We ran transition-state theory on HSE06-D3(BJ)//r2SCAN+rVV10 on (cyclopentadienyl)indium adsorbed on a full inhibitor layer of (dimethylamino)trimethylsilane (bound by SiMe3(NMe2) + H* → SiC3H9* + C2H7N; 2.7 per nm²), less one molecule per cell, on amorphous Al2O3 with 7.2 OH/nm² (lateral cell area: 1.11 nm²) (remark: not checked against measurements; one patch of a glass that a learned potential made; the slab has a lower form; with estimated vibrations) and found that its Arrhenius Ea for molecular desorption at 250 °C is 0.88 eV, its log10 of the rate coefficient for molecular desorption in s⁻¹ at 150 °C is 5.6, its log10 of the rate coefficient for molecular desorption in s⁻¹ at 250 °C is 7.6 and its log10 of the rate coefficient for molecular desorption in s⁻¹ at 350 °C is 9.0.
We ran transition-state theory on rev-vdW-DF2//r2SCAN+rVV10 on the reaction [C4H9S]* + Si2Cl6 → Cl* + [C4H9S]Si(SiCl3)Cl2 at a full inhibitor layer of butanethiol (bound by BuSH → C4H9S* + ½ H2; 5.6 per nm²), less one molecule per cell, on clean TiN(100) surface (1.78 nm² periodic slab, gas held at 10 Pa) (remark: not checked against measurements; other bonds change too; the reference layer relaxed to a lower form; with estimated vibrations) and found that its base-10 logarithm of the per-site net rate in s⁻¹ at 250 °C, assuming no competing reactions is -19.3, its base-10 logarithm of the per-site net rate in s⁻¹ at 400 °C, assuming no competing reactions is -15.3 and its base-10 logarithm of the per-site net rate in s⁻¹ at 550 °C, assuming no competing reactions is -12.7.
We ran optB88-vdW//r2SCAN+rVV10 on bis(ethylcyclopentadienyl)ruthenium adsorbed on a full inhibitor layer of imidazole (bound by imidazole → C3H3N2* + ½ H2; 4.4 per nm²) on bare Ru(0001) (1.57 nm² cell) (remark: not checked against measurements) and found that its energy change on adsorption of the intact molecule (negative if bound) is -0.96 eV.
When the reaction RuO4 → RuO3* + O* on Cu(100), with half a layer of Cl in fourfold hollows (c(2×2)) (1.01 nm² cell) is calculated with r2SCAN+rVV10 (remark: other bonds change too; the saddle may be that of another motion), the qB(reacting Cu, TS) from Bader charge analysis is 0.43 e, the qB(reacting Cl, TS) from Bader charge analysis is -0.40 e, the qB(reacting Ru, TS) from Bader charge analysis is 1.95 e and the qB(reacting O, TS) from Bader charge analysis is -1.09 e.
We ran r2SCAN+rVV10 on the reaction HfCl4 → HfCl3* + Cl* at a full inhibitor layer of (dimethylamino)trimethylsilane (bound by SiMe3(NMe2) → SiC3H9* + C2H6N*; 1.1 per nm²), less one molecule per cell, on Mo(110) surface covered by half a monolayer of oxygen on triply coordinated sites in a (2×1) pattern (lateral cell area: 1.82 nm²) (remark: not checked against measurements; from a constrained structure, not a true saddle) and found that its energy of the transition state with respect to the separated reactants is -2.80 eV.
We ran rev-vdW-DF2//r2SCAN+rVV10 on the reaction HfCp(OMe)3 → C8H13HfO3* + H* (by C-H scission; HfCp(OMe)3 = (cyclopentadienyl)trimethoxohafnium) at a full inhibitor layer of acetic acid (bound by AcOH → C2H3O2* + ½ H2; 7.4 per nm²), less one molecule per cell, on clean (110) surface of tungsten (lateral cell area: 1.48 nm²) (remark: not checked against measurements) and found that its activation energy from the adsorbed state is 2.01 eV.
We ran transition-state theory on r2SCAN+rVV10 on the reaction Si-H* + Ru(tmm)(CO)3 → Si-Ru(CO)3(tmm·H)* (Ru(tmm)(CO)3 = tricarbonyl(trimethylenemethane)ruthenium) on (2×1)-reconstructed Si(100) with each dimer capped by one OH and one H (OH groups all on the same side of the row) (1.18 nm² periodic slab, gas held at 10 Pa) (remark: this method missed its lab check on sticking probabilities; from a constrained structure, not a true saddle; the product can fall back, so it assumes a further step that takes 1 s; with estimated vibrations) and found that its base-10 logarithm of the per-site net rate in s⁻¹ at 150 °C, assuming no competing reactions is -14.0, its base-10 logarithm of the per-site net rate in s⁻¹ at 250 °C, assuming no competing reactions is -11.5, its base-10 logarithm of the per-site net rate in s⁻¹ at 350 °C, assuming no competing reactions is -10.1 and its base-10 logarithm of the per-site net rate in s⁻¹ at 450 °C, assuming no competing reactions is -10.3.
When the reaction N-H* + RuCp2 → N-Ru(C5H5)* + CpH (RuCp2 = bis(cyclopentadienyl)ruthenium) on amorphous Si3N4 with 4.3 F and 4.3 NH per nm² (1.16 nm² cell, gas at 10 Pa) is calculated with transition-state theory on optB88-vdW//r2SCAN+rVV10 (remark: not checked against measurements; its edge-sharing tetrahedra may be unusually reactive; one patch of a glass that a learned potential made; the slab has a lower form), the −kB d ln k_des/d(1/T) of the gaseous product at 250 °C is 1.63 eV and the log10 of the rate coefficient for desorption of the gaseous product in s⁻¹ at 250 °C is 3.5.
We ran transition-state theory on optB88-vdW//r2SCAN+rVV10 on the reaction C2H3O2* + NH3 → AcOH + NH2* at a full inhibitor layer of acetic acid (bound by AcOH + OH* → C2H3O2* + H2O; 0.7 per nm²) on amorphous SiO2 with a methylated surface, used as a model of SiOCH, having 2.8 Si-CH3 and 1.4 OH per square nanometer (1.45 nm² periodic slab, gas held at 10 Pa) (remark: r2SCAN+rVV10 missed its lab check on layers' densities and losses; a higher saddle may lie on the way; one patch of a glass that a learned potential made; the slab may have a lower form) and found that its Arrhenius activation energy for reaction from the adsorbed state (250 °C) is 0.53 eV, its base-10 logarithm of the unimolecular rate constant from the adsorbed state in s⁻¹ at 250 °C is 7.3, its log10(k_rev/s⁻¹) at 250 °C is 8.6 and its log10 of the reaction probability per surface collision at 250 °C is -7.1.
We ran transition-state theory on HSE06-D3(BJ)//r2SCAN+rVV10 on the reaction [C6H6N]* + MoO2Cl2 → Cl* + [C6H6N]MoO2Cl at a full inhibitor layer of aniline (bound by aniline + OH* → C6H6N* + H2O; 3.3 per nm²) on hydroxylated (0001) surface of hexagonal La2O3 with 10.0 OH groups per nm² (1.20 nm² periodic slab, gas held at 10 Pa) (remark: not checked against measurements; from a constrained structure, not a true saddle; other bonds change too; the constraint may raise the top; the slab has a lower form; the surface has many forms, and lower ones may exist; with estimated vibrations) and found that its log10(k_rev/s⁻¹) at 400 °C is 2.5.
When H2 adsorbed on product state of O-H* + Mo(PhEt)2 → O-Mo(PhEt)(PhEt·H)* on a-Ta2O5 at 4.7 OH nm⁻² (lateral cell area: 1.27 nm²) is calculated with transition-state theory on optB88-vdW//r2SCAN+rVV10 (remark: not checked against measurements; includes a rearrangement of the surface; one patch of a glass that a learned potential made; the precursor's own reaction is doubtful; the slab has a lower form), the Arrhenius Ea for molecular desorption at 250 °C is 0.15 eV, the log10 of the rate coefficient for molecular desorption in s⁻¹ at 150 °C is 11.2, the log10 of the rate coefficient for molecular desorption in s⁻¹ at 250 °C is 11.5, the log10 of the rate coefficient for molecular desorption in s⁻¹ at 350 °C is 11.7 and the log10 of the rate coefficient for molecular desorption in s⁻¹ at 450 °C is 11.9.
We ran HSE06-D3(BJ)//r2SCAN+rVV10 with a ωB97M-V cluster correction on the reaction Ge-H* + MoCl5 → Ge-Cl* + MoHCl4 on Ge(100)-(2×1), with one H on each dimer atom (1.28 nm² cell) (remark: not checked against measurements) and found that its ΔE_rxn (separated reactants → separated products) is -0.32 eV.
We ran r2SCAN+rVV10 on the reaction MoCl5 → MoCl4* + Cl* at a full inhibitor layer of pyridine (bound by pyridine → C5H4N* + ½ H2; 5.2 per nm²) on clean c-TaN(100), distorted (lateral cell area: 1.54 nm²) (remark: not checked against measurements; from a constrained structure, not a true saddle; its electronic state is in doubt; the adsorbed precursor is ionized, so this holds only at about one per cell; the ideal slab's distortion is peculiar to this cell; the reference layer relaxed to a lower form) and found that its activation energy from the adsorbed state is 1.23 eV.
When the reaction Hf(NMe2)4 → Hf(NMe2)3* + NMe2* (Hf(NMe2)4 = tetrakis(dimethylamido)hafnium) at a full inhibitor layer of aniline (bound by aniline + OH* → C6H6N* + H2O; 4.9 per nm²), less one molecule per cell, on (0001) facet of wurtzite-type ZnO bearing 5.6 bridging hydroxyl (OH) groups per square nanometer (1.44 nm² periodic slab, gas held at 10 Pa) is calculated with transition-state theory on r2SCAN+rVV10 (remark: not checked against measurements; from a constrained structure, not a true saddle; the polar slab has an unscreened field; with estimated vibrations), the log10 of the prefactor of the reaction from the adsorbed state in s⁻¹ at 250 °C is 7.7 and the base-10 logarithm of the unimolecular rate constant from the adsorbed state in s⁻¹ at 250 °C is -29.0.
When the reaction Mo(CO)5* + H2 → Mo(CO)4(H2)* + CO on a-HfO2 (6.7 OH nm⁻²) with adsorbed Mo(CO)5 formed from Mo(CO)6 by release of CO (1.19 nm² periodic slab, gas held at 10 Pa) is calculated with transition-state theory on r2SCAN+rVV10 (remark: not checked against measurements; one patch of a glass that a learned potential made), the −kB d ln k_des/d(1/T) of the gaseous product at 250 °C is 0.29 eV, the log10 of the prefactor of desorption of the gaseous product in s⁻¹ at 250 °C is 14.4 and the log10 of the rate coefficient for desorption of the gaseous product in s⁻¹ at 250 °C is 11.7.
When the reaction Ru(tmm)(CO)3 → Ru(tmm)(CO)2* + CO* (Ru(tmm)(CO)3 = tricarbonyl(trimethylenemethane)ruthenium) at a full inhibitor layer of butylphosphonic acid (bound by BuPO3H2 → PC4H10O3* + ½ H2; 5.4 per nm²) on clean (0001) surface of cobalt (1.47 nm² periodic slab, gas held at 10 Pa) is calculated with transition-state theory on rev-vdW-DF2//r2SCAN+rVV10 (remark: not checked against measurements; a surface atom is drawn up, over an unknown barrier; from a constrained structure, not a true saddle; the final products' energy is unknown; with estimated vibrations), the base-10 logarithm of the per-site net rate in s⁻¹ at 150 °C, assuming no competing reactions is -51.8, the base-10 logarithm of the per-site net rate in s⁻¹ at 250 °C, assuming no competing reactions is -42.1 and the base-10 logarithm of the per-site net rate in s⁻¹ at 350 °C, assuming no competing reactions is -35.5.